DFT results

r2SCAN meta-GGA run on hexagonal MnNiGa (P63/mmc), (0001) surface finished: surface energy = 1.58 J/m²
r2SCAN meta-GGA run on MoCa3O6(001) surface (P21/c) finished: surface energy = 1.04 J/m²
r2SCAN meta-GGA run on ZnHgMg2S4(001) surface (I-42m) finished: surface energy = 0.66 J/m²
r2SCAN meta-GGA run on tetragonal inverse spinel SnMg2O4(001) surface (remark: may be polar) finished: surface energy = 2.03 J/m²
r2SCAN+rVV10 run on β-K2SO4-type Tl2SeO4(102) surface finished: surface energy = 0.29 J/m²
r2SCAN meta-GGA run on SrMg2V2O8 (I41cd), (101) surface finished: surface energy = 0.91 J/m²
r2SCAN meta-GGA run on half-Heusler PdMgSb(311) surface (F-43m) finished: surface energy = 1.04 J/m²
r2SCAN+rVV10 run on Cs2GeSe3(010) surface (C2/m) finished: surface energy = 0.22 J/m²
r2SCAN meta-GGA run on palladseite (Pd17Se15), (100) surface finished: surface energy = 0.75 J/m²
r2SCAN meta-GGA run on Nb48Si15Sb (P1), (010) surface finished: surface energy = 2.41 J/m²
GGA-PBEsol run on Ca5Si3 (I4/mcm), (112) surface finished: surface energy = 0.79 J/m²
r2SCAN+rVV10 run on Ca4As2Te (I-42d), (100) surface (remark: may be polar) finished: surface energy = 1.02 J/m²
r2SCAN meta-GGA run on CuNiYSi2(102) surface (I-4m2), without spin polarization finished: surface energy = 1.68 J/m²
r2SCAN meta-GGA run on CdAg2SiSeS3(011) surface (P1) finished: surface energy = 0.36 J/m²
r2SCAN+rVV10 run on BiSc2Te(10-10) surface (P-6m2) finished: surface energy = 0.93 J/m²
r2SCAN+rVV10 run on CdGaSnSb3 (Imm2), (011) surface finished: surface energy = 0.56 J/m²